crystal  symmetry  functional  result
Pt₃Zr₂Hf₃  P6₃/mcm, no. 193  r2SCAN meta-GGA  V_zz(Pt) 13.9 ×10²¹ V/m²; asymmetry parameter η of the Pt EFG tensor 0.00
Zn₂Au₈Pt  C2/m, no. 12  r2SCAN meta-GGA  V_zz(Pt) -3.38 ×10²¹ V/m²; asymmetry parameter η of the Pt EFG tensor 0.50
InPt₂Mg₃La₃  P-62m, no. 189  r2SCAN meta-GGA  V_zz(Pt) 27.7 ×10²¹ V/m²; asymmetry parameter η of the Pt EFG tensor 0.00
MgIrSb  Pnma  r2SCAN meta-GGA  V_zz(Ir) 17.7 ×10²¹ V/m²; asymmetry parameter η of the Ir EFG tensor 0.48
AuVTe4  P21/c  r²SCAN+rVV10  V_zz(Au) -1.73 ×10²¹ V/m²; asymmetry parameter η of the Au EFG tensor 0.98; magnitude of e²qQ/h at the Au site 22.9 MHz; highest ν_NQR(Au) 13.2 MHz
IrBa₂KO₄  I4/mmm, no. 139  r2SCAN meta-GGA  V_zz(Ir) 26.7 ×10²¹ V/m²; asymmetry parameter η of the Ir EFG tensor 0.72; magnitude of e²qQ/h at the Ir site 526 MHz; highest ν_NQR(Ir) 285 MHz
HgCdS₄C₄N₄  I-4, no. 82  r2SCAN meta-GGA  V_zz(C) -3.65 ×10²¹ V/m²
PtIrRh₂  Pmmm, no. 47  r2SCAN meta-GGA  V_zz(Pt) -1.37 ×10²¹ V/m²; asymmetry parameter η of the Pt EFG tensor 0.70
Bi₂Au₂Sr₃  C2/m, no. 12  r²SCAN+rVV10  V_zz(Au) 34.7 ×10²¹ V/m²; asymmetry parameter η of the Au EFG tensor 0.02; magnitude of e²qQ/h at the Au site 460 MHz; highest ν_NQR(Au) 230 MHz
Pt₆RhNi₂La₃  R-3m, no. 166  r2SCAN meta-GGA  V_zz(Pt) -26.5 ×10²¹ V/m²; asymmetry parameter η of the Pt EFG tensor 0.30
AuSrSi₂  P2₁/m, no. 11  r2SCAN meta-GGA  V_zz(Au) 15.9 ×10²¹ V/m²; asymmetry parameter η of the Au EFG tensor 0.71
CaYMg2Au4  P4/mmm  r2SCAN meta-GGA  V_zz(Au) -2.01 ×10²¹ V/m²; asymmetry parameter η of the Au EFG tensor 0.84; magnitude of e²qQ/h at the Au site 26.6 MHz; highest ν_NQR(Au) 14.8 MHz
AuSr₂Si₃  Fmmm, no. 69  r2SCAN meta-GGA  V_zz(Au) 40.5 ×10²¹ V/m²; asymmetry parameter η of the Au EFG tensor 0.03; magnitude of e²qQ/h at the Au site 536 MHz; highest ν_NQR(Au) 268 MHz
Tb5Au2Sb  I4/mcm  r2SCAN meta-GGA  V_zz(Au) -15.0 ×10²¹ V/m²; asymmetry parameter η of the Au EFG tensor 0.81; magnitude of e²qQ/h at the Au site 198 MHz; highest ν_NQR(Au) 110 MHz
CoZnHgF₆  P-31c, no. 163  r²SCAN+U  V_zz(Hg) -0.26 ×10²¹ V/m²; asymmetry parameter η of the Hg EFG tensor 0.02; magnitude of e²qQ/h at the Hg site 2.42 MHz; highest ν_NQR(Hg) 1.21 MHz
Pt₃Ni₃Nb₂  R32, no. 155  r2SCAN meta-GGA  V_zz(Pt) 12.9 ×10²¹ V/m²; asymmetry parameter η of the Pt EFG tensor 0.20
Ir₃Mg₂Ge  R-3m, no. 166  r2SCAN meta-GGA  V_zz(Ir) -26.2 ×10²¹ V/m²; asymmetry parameter η of the Ir EFG tensor 0.07
AuRbCl₄  C2/c, no. 15  r²SCAN+rVV10  V_zz(Au) 3.53 ×10²¹ V/m²; asymmetry parameter η of the Au EFG tensor 0.57
AcIr3Ge2  P6/mmm  r2SCAN meta-GGA  V_zz(Ir) -8.28 ×10²¹ V/m²; asymmetry parameter η of the Ir EFG tensor 0.65; magnitude of e²qQ/h at the Ir site 163 MHz; highest ν_NQR(Ir) 87.2 MHz
Pb₄AuK₃  Pmmn, no. 59  r2SCAN meta-GGA  V_zz(Au) -38.2 ×10²¹ V/m²; asymmetry parameter η of the Au EFG tensor 0.16; magnitude of e²qQ/h at the Au site 506 MHz; highest ν_NQR(Au) 254 MHz
NbPtCu  P-6m2  r2SCAN meta-GGA  V_zz(Nb) 1.26 ×10²¹ V/m²; V_zz(Pt) 2.31 ×10²¹ V/m²; asymmetry parameter η of the Pt EFG tensor 0.00
OsBaO₅  Imm2, no. 44  r2SCAN meta-GGA  V_zz(Os) 55.9 ×10²¹ V/m²; asymmetry parameter η of the Os EFG tensor 0.05
Au₂Fe  I4/mmm, no. 139  r2SCAN meta-GGA  V_zz(Au) 3.10 ×10²¹ V/m²; asymmetry parameter η of the Au EFG tensor 0.00; magnitude of e²qQ/h at the Au site 41.0 MHz; highest ν_NQR(Au) 20.5 MHz
IrRu₂ZrB  P4/mmm, no. 123  r2SCAN meta-GGA  V_zz(B) -0.13 ×10²¹ V/m²; magnitude of e²qQ/h at the B site 0.129 MHz; highest ν_NQR(B) 0.064 MHz
CdHg₂Ti  P4/mmm, no. 123  r2SCAN meta-GGA  V_zz(Hg) 18.7 ×10²¹ V/m²; asymmetry parameter η of the Hg EFG tensor 0.20
AuNa₂CsO₂  Pnnm, no. 58  r2SCAN meta-GGA  V_zz(Au) -57.1 ×10²¹ V/m²; asymmetry parameter η of the Au EFG tensor 0.04; magnitude of e²qQ/h at the Au site 755 MHz; highest ν_NQR(Au) 378 MHz
Al₃PtPd₂  P4/mmm, no. 123  r2SCAN meta-GGA  V_zz(Pt) -2.15 ×10²¹ V/m²; asymmetry parameter η of the Pt EFG tensor 0.00
GaIr₂Sc₂  Immm, no. 71  r2SCAN meta-GGA  V_zz(Ir) -40.2 ×10²¹ V/m²; asymmetry parameter η of the Ir EFG tensor 0.84
PtY₃  Pnma, no. 62  r2SCAN meta-GGA  V_zz(Pt) 31.0 ×10²¹ V/m²; asymmetry parameter η of the Pt EFG tensor 0.58
Bi₂PtHf₆  P-62m, no. 189  r2SCAN meta-GGA  V_zz(Pt) 25.5 ×10²¹ V/m²; asymmetry parameter η of the Pt EFG tensor 0.00; V_zz(Bi) -2.28 ×10²¹ V/m²; magnitude of e²qQ/h at the Bi site 23.3 MHz; highest ν_NQR(Bi) 3.88 MHz
Pt₃Pa  P6₃/mmc, no. 194  r2SCAN meta-GGA  V_zz(Pt) 24.9 ×10²¹ V/m²; asymmetry parameter η of the Pt EFG tensor 0.32
Hg2Cl5  C2/c  r²SCAN+rVV10  V_zz(Hg) -55.6 ×10²¹ V/m²; asymmetry parameter η of the Hg EFG tensor 0.03; magnitude of e²qQ/h at the Hg site 520 MHz; highest ν_NQR(Hg) 260 MHz